Calculated properties

Task: estimate the r²SCAN with a full core hole result for an O atom (neighbours Ga at 1.84 Å (which has 4 O), Ga at 1.89 Å (4 O), Ga at 1.95 Å (5 O); 2.71 Å from the defect) at an O vacancy (charge 0; the missing O was bonded to 3 Ga; nearest metals Ga at 1.5 Å, Ga at 1.8 Å, Ga at 2.4 Å, Ga at 2.9 Å and In at 3.6 Å) in amorphous In-Ga oxide (In:Ga = 1:5) (1 eV broadening, energy scale calibrated to ZnO's measured peak) (remark: not checked against measurements; a learned potential made the glass).
Answer: peak cross-section of the O K-edge absorption (the only peak) 1.59 Mb

Task: estimate the r²SCAN with half a core hole result for an O atom (neighbours Ga at 1.85 Å (which has 4 O), Ga at 1.86 Å (4 O), Ga at 1.97 Å (4 O)) in low-density amorphous InGaZnO4 (4.75 g/cm³) (pristine, quenched model 8, 1 eV broadening, energies calibrated against the measured ZnO peak) (remark: not checked against measurements; a learned potential made the glass).
Answer: peak cross-section of the O K-edge absorption (1st of 2 peaks) 1.29 Mb and peak cross-section of the O K-edge absorption (2nd of 2 peaks) 0.99 Mb

Task: estimate the LAK with a full core hole on r²SCAN geometries result for an O atom (neighbours Ga at 1.93 Å (which has 4 O), In at 2.16 Å (6 O), In at 2.18 Å (5 O), In at 2.41 Å (6 O)) in amorphous InGaZnO_x (In/Ga/Zn molar ratio 2/3/1) (pristine, quenched model 2, 1 eV broadening, energies calibrated against the measured ZnO peak) (remark: not checked against measurements; a learned potential made the glass).
Answer: peak cross-section of the O K-edge absorption (1st of 2 peaks) 1.23 Mb and peak cross-section of the O K-edge absorption (2nd of 2 peaks) 0.70 Mb